At the r2SCAN+rVV10 level, aleksite (PbBi₂Te₂S₂) shows a distance between the nearest lead and sulfur atoms of 2.97 Å, a distance between the nearest bismuth and sulfur atoms of 3.01 Å and a distance between the nearest bismuth and tellurium atoms of 3.03 Å.
At the r²SCAN level, Au₅Zn₂Ga₂ in C2/m shows a distance between the nearest gold and zinc atoms of 2.57 Å and a distance between the nearest gold and gallium atoms of 2.58 Å.
At the r²SCAN level, Li3BaReN3 in R-3 shows a distance between the nearest rhenium and nitrogen atoms of 1.87 Å, a distance between the nearest lithium and nitrogen atoms of 2.07 Å and a distance between the nearest barium and nitrogen atoms of 2.82 Å.
At the r2SCAN+U level, Ra₂FePuO₆ in Fm3̄m shows a distance between the nearest iron and oxygen atoms of 2.06 Å, a distance between the nearest plutonium and oxygen atoms of 2.15 Å and a distance between the nearest radium and oxygen atoms of 2.98 Å.
According to r²SCAN, Sc₃Pd₂PtGa₃ in P6̄2m has a distance between the nearest platinum and gallium atoms of 2.61 Å, a distance between the nearest palladium and gallium atoms of 2.66 Å and a distance between the nearest scandium and palladium atoms of 2.80 Å.
According to r²SCAN, Ca2Rh4GeSb3 in P-4m2 has a distance between the nearest rhodium and germanium atoms of 2.55 Å, a distance between the nearest rhodium and antimony atoms of 2.55 Å and a distance between the nearest calcium and rhodium atoms of 3.32 Å.
According to r2SCAN+rVV10, K2CuBr2Cl in Cmcm has a distance between the nearest copper and bromine atoms of 2.38 Å, a distance between the nearest copper and chlorine atoms of 2.42 Å and a distance between the nearest potassium and chlorine atoms of 3.09 Å.
According to r²SCAN, NbWMo₄ in C2/m has a distance between nearest molybdenum atoms of 2.70 Å, a distance between the nearest tungsten and molybdenum atoms of 2.74 Å and a distance between the nearest niobium and molybdenum atoms of 2.76 Å.
At the r2SCAN+rVV10 level, TeSe in I4/m shows a distance between the nearest tellurium and selenium atoms of 2.67 Å.
According to r²SCAN, Ti₄C₂SbSe in P6̄m2 has a distance between the nearest titanium and carbon atoms of 2.16 Å, a distance between the nearest titanium and selenium atoms of 2.62 Å and a distance between the nearest titanium and antimony atoms of 2.89 Å.
According to r²SCAN, Zr₂Pd₃In in P3̄m1 has a distance between the nearest zirconium and palladium atoms of 2.78 Å and a distance between the nearest palladium and indium atoms of 2.79 Å.
According to r²SCAN, Cu₅Ge₂Se₇ in C2 has a distance between the nearest copper and selenium atoms of 2.38 Å and a distance between the nearest germanium and selenium atoms of 2.39 Å.
At the r²SCAN level, K2Os3WO12 in Cm shows a distance between the nearest tungsten and oxygen atoms of 1.82 Å, a distance between the nearest osmium and oxygen atoms of 1.87 Å and a distance between the nearest potassium and oxygen atoms of 2.79 Å.
At the r²SCAN level, KTlV₂O₆ in C2/c shows a distance between the nearest vanadium and oxygen atoms of 1.63 Å, a distance between the nearest thallium and oxygen atoms of 2.69 Å and a distance between the nearest potassium and oxygen atoms of 2.78 Å.
At the r²SCAN level, YNi₂Si₂ in P4/nmm shows a distance between the nearest nickel and silicon atoms of 2.30 Å and a distance between the nearest yttrium and silicon atoms of 3.01 Å.
At the r²SCAN level, K₃OsBr₂F₆ in C2/m shows a distance between the nearest osmium and fluorine atoms of 1.89 Å, a distance between the nearest potassium and fluorine atoms of 2.81 Å and a distance between the nearest potassium and bromine atoms of 3.12 Å.
According to r²SCAN, Pd₆InAl in P4/mmm has a distance between the nearest palladium and aluminum atoms of 2.72 Å, a distance between nearest palladium atoms of 2.72 Å and a distance between the nearest palladium and indium atoms of 2.79 Å.
At the r²SCAN level, Sc₄CuGaO in Cmcm shows a distance between the nearest scandium and oxygen atoms of 2.15 Å, a distance between the nearest scandium and copper atoms of 2.52 Å and a distance between the nearest scandium and gallium atoms of 2.67 Å.
At the r²SCAN level, RaLa₂PdO₅ in P4/mbm shows a distance between the nearest palladium and oxygen atoms of 2.02 Å, a distance between the nearest lanthanum and oxygen atoms of 2.36 Å and a distance between the nearest radium and oxygen atoms of 2.99 Å.
At the r2SCAN+rVV10 level, C13H14N2O3S in P-1 shows a distance between the nearest hydrogen and nitrogen atoms of 1.02 Å, a distance between the nearest carbon and hydrogen atoms of 1.08 Å, a distance between the nearest carbon and oxygen atoms of 1.21 Å, a distance between the nearest carbon and nitrogen atoms of 1.33 Å, a distance between nearest carbon atoms of 1.35 Å and a distance between the nearest carbon and sulfur atoms of 1.68 Å.
At the r²SCAN level, La₂Ni₃P₄ in P4̄m2 shows a distance between the nearest nickel and phosphorus atoms of 2.30 Å and a distance between the nearest lanthanum and nickel atoms of 2.95 Å.
According to r²SCAN, V₆NiGa in Pm3̄ has a distance between nearest vanadium atoms of 2.28 Å, a distance between the nearest vanadium and nickel atoms of 2.61 Å and a distance between the nearest vanadium and gallium atoms of 2.64 Å.
According to r2SCAN+U, VOF2 in P1 has a distance between the nearest vanadium and oxygen atoms of 1.61 Å and a distance between the nearest vanadium and fluorine atoms of 1.90 Å.
At the r²SCAN level, TaWMoMn in F-43m shows a distance between the nearest tantalum and molybdenum atoms of 2.69 Å and a distance between the nearest tungsten and manganese atoms of 2.69 Å.
At the r²SCAN level, Tb₃Ni₁₃B₂ in P6/mmm shows a distance between the nearest nickel and boron atoms of 2.02 Å, a distance between nearest nickel atoms of 2.41 Å, a distance between the nearest terbium and boron atoms of 2.83 Å and a distance between the nearest terbium and nickel atoms of 2.84 Å.
At the r²SCAN level, SrCa₁₂Mg₆ in R3̄ shows a distance between the nearest calcium and magnesium atoms of 3.40 Å and a distance between the nearest strontium and magnesium atoms of 3.43 Å.
According to r2SCAN+rVV10, Tc2Br8F in P-1 has a distance between the nearest technetium and fluorine atoms of 2.03 Å and a distance between the nearest technetium and bromine atoms of 2.39 Å.
According to r2SCAN+rVV10, Sb₈Se₉ in R3̄m has a distance between the nearest antimony and selenium atoms of 2.80 Å and a distance between nearest antimony atoms of 2.85 Å.
At the r²SCAN level, ScTiSi in P6̄2m shows a distance between the nearest titanium and silicon atoms of 2.58 Å and a distance between the nearest scandium and silicon atoms of 2.84 Å.
At the r2SCAN+rVV10 level, CsNdZnSe₃ in Cmcm shows a distance between the nearest zinc and selenium atoms of 2.43 Å, a distance between the nearest neodymium and selenium atoms of 2.93 Å and a distance between the nearest cesium and selenium atoms of 3.61 Å.
At the r2SCAN+rVV10 level, PbSe in Cmcm shows a distance between the nearest lead and selenium atoms of 2.81 Å.
At the r²SCAN level, SrTi₄(AsO₄)₆ in R3̄ shows a distance between the nearest arsenic and oxygen atoms of 1.68 Å, a distance between the nearest titanium and oxygen atoms of 1.88 Å and a distance between the nearest strontium and oxygen atoms of 2.55 Å.